According to rev-vdW-DF2, Ni2SnPb7 (space group C2) (remark: doubtful: it includes the strain energy of another functional's geometry) has a ΔEf of 0.11 eV/atom.
According to optB88-vdW, AlInN2 (space group P-4m2) (+1% [100] uniaxial strain) has a mean atomic volume of 13.2 Å3/atom.
At the DFT (PBEsol) level, Sc6P3TeSe2 (space group C2/m) (on the lattice of Sc6As3TeSe2) shows a density of states within about 0.4 eV of the Fermi energy of 0.424 states/eV per atom.
At the DFT (r2SCAN) level, Mg2YN (space group R-3m) shows a mean atomic volume of 19.1 Å3/atom.
At the SevenNet-l3i5 (machine-learned potential) level, MgCdZnO3 (space group P-3m1) shows a mean atomic volume of 11.1 Å3/atom.
According to SevenNet-l3i5 (machine-learned potential), NbZn2Mg (space group P4/mmm) has a ΔEf of -0.07 eV/atom.
According to RPA@r2SCAN, CsTaTeO6 (space group P312) has a ΔEf of -2.05 eV/atom.
According to AM05, Cu2Au2Ag (space group C2/c) (remark: doubtful: it includes the strain energy of another functional's geometry) has an enthalpy of mixing ΔH_mix from the Immm end members Au4Ag and Cu4Ag of -29.35 meV per atom.
According to HISS, Mg3Te2S (space group Cc) (at 0.5 GPa) has a theoretical minimum vertical band gap of 3.611 eV.
At the optB86b-vdW level, Ba2ZrSnO6 (space group Fm-3m) shows a mean atomic volume of 14.5 Å3/atom.
At the MACE-MPA-0 (machine-learned potential) level, Sc4S (space group R-3m) (at 2 GPa) (remark: without LO-TO splitting) shows a highest-frequency Γ mode without LO–TO splitting of 338 cm-1.
At the DFT (PBEsol) level, La2PdIrAl4 (space group Amm2) shows a theoretical bandgap energy of 0.00 eV.
At the MACE-MPA-0 (machine-learned potential) level, TiNiCo4 (space group F-43m) shows a bulk modulus B of 209 GPa.
According to PET-OMat-S (machine-learned potential), YSc2S3 (space group P-3m1) (remark: without LO-TO splitting) has a highest-frequency Γ mode without LO–TO splitting of 300 cm-1.
According to DFT (PBEsol), RbScMnCl6 (space group P312) (remark: doubtful) has a me* of 4.74 mₑ.
According to LDA+U, Lu2VAsO8 (space group I-4m2) has a total (electronic + ionic) dielectric constant of 10.5.